First-principles data

When ZrSSe (Se/Zr/S, bottom to top) atop monolayer ZrSe₂, AbC AcB stacking (stacking listed bottom to top, anions in uppercase, layers strained to a common in-plane lattice constant) is calculated with optB86b-vdW (remark: not checked against measurements; sensitive to the choice of valence shells), the interlayer gap Δz between the interfacial atomic planes is 3.065 Å.
We ran r2SCAN+rVV10 with HSE06 band edges on a Na_Cd center in CdTe (remark: a further charge may be stable; this method missed its lab check) and found that its highest stable charge q is 0.00 e and its lowest stable defect charge state is -1 e.
When an interstitial Rh atom in a-SiOₓ (x = 1.5) (q = +3, ensemble mean over amorphous models, lowest-energy site in each) is calculated with DFT-r2SCAN (remark: this method missed its lab check; the glass is a bond-switching model), the NN distance around Rh is 2.24 Å.
We ran HISS + transition-state theory with a kT/h prefactor on a near-interface Ge dangling-bond defect backed by one Ge and two Si at SiO₂ on relaxed Si₀.₅Ge₀.₅(001) (0.5 Å into the Si0.5Ge0.5 from interface 2, total charge 0, reaction: Ge-H + HCl → Ge-Cl + H2) (remark: one path at one site in one model; the start differs between HSE06 and r2SCAN; not checked against measurements) and found that its lg(k_f/s⁻¹), ZPE-corrected, at 125 °C is -5.9 and its lg(k_f/s⁻¹), ZPE-corrected, at 400 °C is 2.0.
We ran binary-encounter-Bethe (BEB) theory on G0W0 levels//ωB97X-D3(BJ) on gaseous Se(OEt) (name: ethoxoselenium) (remark: not checked against measurements) and found that its position of the maximum in the electron ionisation cross-section is 72 eV.
When a Ga atom (bonded to 6 O; to 5 O without the defect; 2.80 Å from the defect) at interstitial H (charge -1; as a hydroxyl; nearest metals Zn at 2.5 Å, Ga at 2.5 Å, Ga at 2.6 Å, Ga at 2.6 Å and Ga at 2.8 Å) in amorphous Ga-Zn mixed oxide with a molar Ga-to-Zn ratio of 5:1 is calculated with DFT-r2SCAN (remark: not checked against measurements; a learned potential made the glass; metals trap two of the electrons; without the cell's charged background, about 0.2 eV higher per unit of positive charge; with the core hole its sign may differ), the initial-state gallium 1s core-electron binding energy minus its mean value in the film without defects is -0.39 eV and the initial-state chemical shift of the Ga 1s XPS binding energy from the same atom's defect-free value is -0.43 eV.
We ran DFT-PBEsol on rock salt GaN with Zn on 25% of the cation sites and W on 8.33% of the cation sites (stress-free, one quasi-random Ga32Zn12W4N48 cell) (remark: not checked against measurements) and found that its lattice parameter a is 4.277 Å.
We ran ωB97X-D3(BJ) on the gas-phase abstraction Ta((CH3)3CN)(N(CH3)2)3 + CH3 → Ta((CH3)3CN)(CH3NCH2)(N(CH3)2)2 + CH4 and found that its C–H bond distance (reacting bond, first reactant) is 1.10 Å, its Mayer bond order of the first reactant's reacting carbon–hydrogen bond is 0.95, its first reactant's Hirshfeld charge on tantalum is 0.67 e and its Hirshfeld (stockholder) charge on the carbon atom at the site of reaction in the first reactant is -0.07 e.
When a S_O center in HfZrO₄ (Pc) (O site, 2 Hf + 2 Zr neighbours at a mean 2.19 Å, net moment 0 μB at charge +4 and 1 μB at charge +3, metastable form at charge +3) is calculated with DFT-r2SCAN (remark: it has rearranged away from the named sites; one charge is never the lowest (negative U); one vibration describes it poorly; such values missed their lab check), the HR factor, q = +4, starting at the q = +3 geometry is 55, the effective phonon energy at charge +4, +4/+3 configuration coordinate is 40 meV, the HR factor, q = +3, starting at the q = +4 geometry is 60 and the effective phonon energy at charge +3, +4/+3 configuration coordinate is 30 meV.
We ran DFT-HSE06 on an Au_Si center in 4H-SiC (P6₃mc) (4H polytype, charge +1, spin 1, on the hexagonal site of Si, about Cs symmetry, nucleus: Si with 4 C at 1.86 to 1.89 Å, 3.78 Å from the atom with the most spin, mean of 2 alike) (remark: the ground state is unsure; the isotropic part lacks core polarization) and found that its A_iso(²⁹Si) is 9.98 MHz and its axial component b of the ²⁹Si hyperfine tensor (A∥ = a + 2b) is -0.17 MHz.
We ran r2SCAN+rVV10 on a single Au atom adsorbed on monolayer 1T-SnS₂ (remark: may depend on the cell and k-mesh) and found that its distance to the closest S atom at the transition state for the easiest surface hop is 2.34 Å, its transition-state height above the clean surface's topmost atom, for the lowest-barrier hop is 1.24 Å, its net Bader charge at the saddle point of the lowest-energy hopping path is 0.20 e and its magnitude of the adatom's Hirshfeld spin moment at the transition state of the lowest-barrier hop is 0.00 μ_B.
When a nearest-neighbor Lu_Hf–Zr_Hf pair in baddeleyite-type HfO₂ (charge +1, spin 1, about C1 symmetry, nucleus: Zr with 7 O at 2.07 to 2.18 Å, part of the defect, 3.69 Å from the atom with the most spin) is calculated with PBEsol on HSE06 geometries, the quadrupole interaction constant eQV_zz/h for zirconium-91 is -35.6 MHz and the spin density integrated over the atom's Voronoi cell is -0.014 electrons.
We ran DFT-PBEsol on solute Sn at the coherent Ir(111)/Ru(0001) heterointerface (1 solute per 0.77 nm², 1:1 surface unit cell match, twist angle 0°, Ru strain 0.5% and 0.5%) (remark: the same calculation in r2SCAN missed its lab check; an idealized interface, with no sites tried inside the Ru; the conductor would break within itself first) and found that its Rice-Wang strengthening energy per solute atom (positive = strengthening, negative = embrittling), solute remaining on the Ir surface is -2.10 eV.
We ran ωB97M-V//r2SCAN+rVV10 on the ligand transfer O* + SOF2 → O-SOF* + F*, which hands F to a top Si atom (originally bonded to 4 O) on amorphous SiO2 with 1.4 free OH per nm² (1.45 nm² cell) (remark: not checked against measurements; one patch of a glass that a learned potential made; the site is in a strained three-membered ring; the surface is metastable, as it has a lower form) and found that its E_ads of the reactant prior to reaction (more negative = stronger binding) is -0.49 eV and its energy of reaction, separated reactants to product is -1.87 eV.
We ran DFT-r2SCAN on an O atom (bonded to 1 In and 2 Ga; 2.89 Å from the defect) at interstitial H (charge -1; as a hydroxyl; nearest metals Ga at 2.5 Å, In at 2.7 Å, Ga at 3.1 Å, In at 3.2 Å and Ga at 3.2 Å) in amorphous In-Ga oxide (In:Ga = 1:2) (remark: such values missed their lab check; a learned potential made the glass; the structure isn't a minimum in HSE06; metals trap two of the electrons, and in HSE06 such forms are almost never as stable as charge +1; includes a lasting rearrangement of the glass) and found that its ¹⁷O quadrupolar coupling constant C_Q is 5.33 MHz and its quadrupole asymmetry parameter η is 0.36.
We ran DFT (LDA) on ZrO₂ (polar orthorhombic Pca2₁) doped with La on 6.25% of the cation sublattice and charge-balanced by vacancies on 1.56% of O sites ((001) film, -2% biaxial strain, Zr₃₀La₂O₆₃ SQS cell, homogeneous polarization switching via Pbcm with O crossing the cation planes) (remark: the same calculation in r2SCAN+rVV10 missed its lab check; real films switch at far lower fields) and found that its intrinsic coercive field from max. dE/dP along the path, forward switching is 16.5 MV/cm and its intrinsic coercive field for backward switching, from the steepest slope of the energy path is 14.5 MV/cm.
When a nearest-neighbor Ge_Y–V_O pair in cubic Y₂O₃ (Ia-3) (charge +3, on the Y site with 6 O at 2.25 to 2.33 Å, atom: Ge with 4 O at 1.79 to 1.84 Å, part of the defect) is calculated with DFT-r2SCAN, the ground-state Bader charge of Ge is 2.38 e.
We ran DFT-PBEsol on the band of the bend of OH bonded to two Zr (the 4th highest in wavenumber of 4 such; one mode per cell) at the reacting site after the step O-H* + MoO2Cl2 → O-MoO2Cl* + HCl on hydroxylated m-ZrO₂(001) (7.5 μ-OH per nm²) (cell area 1.1 nm²) (remark: not checked against measurements; the product may have lower forms; less sure, as it couples to atoms that were held) and found that its IR intensity per cell with the field normal to the surface is 10 km/mol.
When an O atom (of a hydroxyl; neighbours Zn at 1.97 Å (which has 4 O), In at 2.14 Å (5 O), In at 2.55 Å (6 O); H at 0.974 Å; 0.97 Å from the defect) at interstitial H (charge +1; as a hydroxyl; nearest metals Zn at 2.3 Å, Ga at 2.6 Å, In at 2.6 Å, In at 2.7 Å and Ga at 2.9 Å) in a-InGaZnO (In:Ga:Zn = 2:3:1) is calculated with LAK on r2SCAN geometries (remark: such values missed their lab check; a learned potential made the glass), the ¹⁷O quadrupolar coupling constant C_Q is -4.66 MHz and the quadrupole asymmetry parameter η is 0.57.
We ran harmonic transition-state theory on r2SCAN+rVV10//rev-vdW-DF2 on the reaction Ir(hfac)(CO)2* → Ir(hfac)(CO)* + CO* on Ir(211) precovered with 7.7 NH per nm² (1.82 nm² cell, hfac: hexafluoroacetylacetonate) (remark: the same calculation in rev-vdW-DF2 missed its lab check on clean surfaces' barriers; an adsorbed state may be short-lived; it may split as it lands; may be too fast, as any rise to the separated fragments isn't counted) and found that its log10 of the forward rate constant in s⁻¹ at 200 °C is 13.0, its log10 of the forward rate constant in s⁻¹ at 300 °C is 13.1 and its log10 of the forward rate constant in s⁻¹ at 400 °C is 13.1.
When the gas-phase proton-transfer reaction SiF₃OCH₃ + CH₃OH → SiF₂(OCH₃)₂ + HF is calculated with ωB97X-D3(BJ), the 298 K reaction entropy at 1 bar is -14.0 J/(mol K) and the zero-point energy correction to the reaction enthalpy is -5.7 kJ/mol.
When an O atom (bonded to H and C, and to Ti of the surface) of intact adsorbed EtOH on clean (101)-oriented anatase-type TiO₂ surface (surface concentration Γ = 0.86 nm⁻²) is calculated with PBEsol ΔSCF on r2SCAN+rVV10 geometries, the O 1s core ionization energy (relative to the vacuum level of the surface with no adsorbate, calibrated using one experimental peak) is 538.82 eV and the ΔE_B(O 1s) relative to the substrate line is 3.15 eV.
We ran harmonic transition-state theory on rev-vdW-DF2 on Al(CH₃)₃I* + Cu* ⟶ Al(CH₃)₂I* + Cu(CH₃)* on the mixed Al-Cu termination of the θ phase of CuAl₂, (101) face (remark: this method missed its lab check on barriers; an adsorbate has partly split; the saddle is only one stage's, and another may be higher; DFT didn't follow the whole path) and found that its log10 k_b (s⁻¹ per site, unit coverages) at 300 °C is 5.4.
We ran RPBE//r2SCAN+rVV10 on GaN(10-10) passivated by one OH on each outermost Ga and one H on each outermost N, with 4.1 HF per nm² adsorbed (0.99 nm² surface cell) (remark: a rebuilt layer, which a real surface needn't reach) and found that its surface-modification-induced change in vacuum level relative to the electrostatic potential at the slab center is -0.35 eV.